Formula & System & Functional & Remark & Result \\
\hline
substitutional S on one Si site 3.0 Å below the Si-terminated NiSi$_2$(111) surface & - & BEEF-vdW on rescaled rev-vdW-DF2 geometries & the same calculation in rev-vdW-DF2 missed its lab check on pure metals & substitution energy (S taken from gaseous H2S minus H2, Si returned to solid Si) 1.36 eV; segregation energy (from the like site 4.6 Å deep, negative if this site is favored) 0.05 eV \\
one Hf atom filling a monovacancy 4.6 Å beneath the Pt(111) surface & - & RPBE on rescaled rev-vdW-DF2 geometries & the same calculation in rev-vdW-DF2 missed its lab check on pure metals & substitution energy (Hf taken from solid Hf, Pt returned to solid Pt) -4.50 eV \\
single N-for-Ti substitution 4.2 Å deep in the Si-terminated C49-TiSi$_2$(021) slab & axes a < c < b, N relaxes off the site & rev-vdW-DF2 & this method missed its lab check on pure metals; the real surface would probably be partly covered by its own adatoms & substitution energy (N taken from gaseous NH3 minus 3/2 H2, Ti returned to solid Ti) 3.41 eV; segregation energy (from the like site 4.5 Å deep, negative if this site is favored) -0.29 eV \\
Zn_Rh in the outermost atomic layer of Rh(100) & - & BEEF-vdW on rescaled rev-vdW-DF2 geometries & the same calculation in rev-vdW-DF2 missed its lab check on pure metals & substitution energy (Zn taken from solid Zn, Rh returned to solid Rh) -1.07 eV; segregation energy (from the like site 3.7 Å deep, negative if this site is favored) -0.66 eV \\
substitutional B at the Mo site 1.1 Å below the Si-terminated (112) surface of tetragonal MoSi$_2$ & structural relaxation displaces boron from the site & BEEF-vdW on rescaled rev-vdW-DF2 geometries & the same calculation in rev-vdW-DF2 missed its lab check on pure metals; metastable, as a structure with a displaced host atom lies lower & substitution energy (B taken from gaseous BH3 minus 3/2 H2, Mo returned to solid Mo) 3.12 eV \\
Br in place of one Ni atom 4.0 Å below the ferromagnetic Ni(111) surface & - & rev-vdW-DF2 & this method missed its lab check on pure metals & substitution energy (Br taken from gaseous HBr minus ½ H2, Ni returned to ferromagnetic solid Ni) 2.66 eV \\
Si-terminated NbSi$_2$(10-12) with one Nb atom 1.2 Å below the surface replaced by Ti & - & rev-vdW-DF2 & this method missed its lab check on pure metals & substitution energy (Ti taken from solid Ti, Nb returned to solid Nb) -0.14 eV; segregation energy (from the like site 4.1 Å deep, negative if this site is favored) -0.18 eV \\
Mo in place of one Si atom in the top plane of the Si-terminated PtSi(011) surface & axes b < a < c, Mo relaxes off the site & RPBE on rescaled rev-vdW-DF2 geometries & the same calculation in rev-vdW-DF2 missed its lab check on pure metals & substitution energy (Mo taken from solid Mo, Si returned to solid Si) 2.66 eV; segregation energy (from the like site 5.1 Å deep, negative if this site is favored) -0.37 eV \\
P_Al in the outermost atomic layer of Al(111) & - & BEEF-vdW on rescaled rev-vdW-DF2 geometries & the same calculation in rev-vdW-DF2 missed its lab check on pure metals & substitution energy (P taken from gaseous PH3 minus 3/2 H2, Al returned to solid Al) -0.05 eV; segregation energy (from the like site 4.7 Å deep, negative if this site is favored) -0.42 eV \\
P in place of one Mo atom 0.7 Å below the stepped Mo(321) surface & - & r2SCAN+rVV10 on rescaled rev-vdW-DF2 geometries & the same calculation in rev-vdW-DF2 missed its lab check on pure metals & substitution energy (P taken from gaseous PH3 minus 3/2 H2, Mo returned to solid Mo) -1.92 eV; segregation energy (from the like site 4.0 Å deep, negative if this site is favored) -2.02 eV \\
Si-terminated IrSi(011) with one Ir atom 3.5 Å below the surface replaced by Zn & lattice parameters b < a < c & r2SCAN+rVV10 on rescaled rev-vdW-DF2 geometries & the same calculation in rev-vdW-DF2 missed its lab check on pure metals; a whole plane shifted sideways, so it may depend on the slab's size & substitution energy (Zn taken from solid Zn, Ir returned to solid Ir) 0.93 eV \\
Rh at an Ta site in a-Ta$_{75}$Si$_{25}$ & average over sites & RPBE on r2SCAN geometries & not checked against measurements; a learned potential made the glass & substitution energy (against bulk Rh and bulk Ta) -0.94 eV \\